With HSEsol, we obtain for LiFeBr2I2 (C2) (+0.75% biaxial strain in the (001) plane) a conduction-band effective mass of 7.74 m_e.
Calculations on cubic CH₄ (I-43m) (at 1.5 GPa) with TASK yield a conduction-band effective mass of 0.63 m_e.
Calculations on rhombohedral AuTaBr₆ (R-3) (at 4 GPa) with PBEsol yield a conduction-band effective mass of 0.98 m_e.
Calculations on rhombohedral ordered Rb₀.₅K₂Li₀.₅As (R-3m) with LAK yield a conduction-band effective mass of 0.19 m_e.
With WC, we obtain for monoclinic Ba₂BiNbO₆ (C2/m) a conduction-band effective mass of 0.46 m_e.
With PBEsol, we obtain for NaAgMnTe2 (Cm) (at 1 GPa) a conduction-band effective mass of 2.09 m_e.
With GLLB-SC, we obtain for triclinic C₁₂H₁₂N₂Te₂ (P-1) a conduction-band effective mass of 1.33 m_e.
With vdW-DF3-opt2, we obtain for CdZn5S5Se (P3m1) a conduction-band effective mass of 0.14 m_e.